Formula & Symmetry & System & Theory & Result \\
\hline
orthorhombic SrZn$_{2}$O$_{3}$ & Immm & - & r2SCAN & shear modulus 61 GPa; Young's modulus 158 GPa \\
tetragonal CuGa$_{2}$AsTe$_{2}$ & I-4m2 & - & r2SCAN & lattice thermal conductivity in r2SCAN at 300 K in the best direction 15.33 W/(m K) \\
monoclinic Na$_{3}$Sr$_{2}$Cl$_{7}$ & Cm & without spin polarization & r2SCAN+rVV10 & volume 24.4 Å³/atom \\
tetragonal ZrMo$_{7}$(113) surface & P4/mmm & - & r2SCAN & surface energy 2.95 J/m2 \\
tetragonal CdAu$_{2}$O$_{4}$ & I4$_{1}$/a & - & r2SCAN & electron-phonon coupling λ with 0.05 electrons per atom in r2SCAN 0.511; logarithmic mean energy of the phonons that couple with 0.05 electrons per atom in r2SCAN 23.3 meV; superconducting temperature by anisotropic theory with 0.05 electrons per atom in r2SCAN 3.8 K; superconducting temperature with 0.05 electrons per atom in r2SCAN 2.9 K \\
AuSi & Cmcm & (011) surface & r2SCAN & work function 4.76 eV \\
rhombohedral AgAlGeO$_{4}$ & R3c & - & r2SCAN & electronic permittivity 2.39; lowest optical vibration at Γ 32 cm⁻¹; highest vibration at Γ, with the longitudinal shift 1005 cm⁻¹; mean frequency of the polar vibrations 190 cm⁻¹ \\
monoclinic Cu$_{2}$HgSiSe$_{3}$S & Cm & - & r2SCAN & net moment 0.00 μB/atom \\
YBi2O4I & P4/mmm & - & r2SCAN+rVV10 & shear modulus 45 GPa; Young's modulus 112 GPa \\
Gd3InO6 & R-3 & - & r2SCAN+rVV10 & density 7.59 g/cm³; energy above competing phases 8 meV/atom; cohesive energy 6.55 eV/atom \\
GaBr2 & Pnna & - & a calculation of effective masses (r2SCAN on HSE06's structure, without spin-orbit coupling) & density-of-states mass of the electrons 1.26 mₑ; density-of-states mass of the holes 11.80 mₑ; mean hole mass 10.25 mₑ; electrons' least distance to the next band, among the states near their edge 0.05 eV; electron mass in the lightest direction 0.73 mₑ; electron mass in the heaviest direction 1.62 mₑ \\
monoclinic LaAu$_{3}$Si$_{2}$(20-1) surface & C2/m & - & r2SCAN & surface energy 0.88 J/m2 \\
Na2ZnRhO4 & P2/m & - & r2SCAN & volume 10.7 Å³/atom \\
orthorhombic metaarsenous acid (HAsO$_{2}$) & Pna2$_{1}$ & - & r2SCAN+rVV10 & energy of formation -1.20 eV/atom \\
trigonal MgSb$_{4}$Se$_{7}$ & P-3m1 & - & r2SCAN & volume 27.1 Å³/atom \\
tetragonal Sc$_{5}$SiTe$_{4}$ & I4/m & - & r2SCAN & energy of formation -1.24 eV/atom \\